Q: What does the Bethe-Salpeter equation (on r2SCAN's bands, from G0W0's gap) give for Na2TiO3 (C2/c) (gap: G0W0)?
A: The calculated first bright exciton energy (based on the G0W0 gap) is 4.46 eV.

Task: estimate the the Bethe-Salpeter equation (on r2SCAN's bands, from G0W0's gap) result for pseudowollastonite-type barium germanate (gap: G0W0).
Answer: calculated first bright exciton energy (based on the G0W0 gap) 5.91 eV